Computed values

Within PW91, trigonal C8Si7Sn in P3m1 is found to have an electron effective mass m* of 0.38 m_e.
monoclinic C2Li3NaO6 in C2/m was studied in PBE+D3, where its electron effective mass m* equals 0.77 m_e.
Within PBE, wolframite indium tantalate is found to have an electron effective mass m* of 1.05 m_e.
Within LDA, tetragonal CaHf4O12Sn2Sr in I4/mmm is found to have an electron effective mass m* of 0.45 m_e.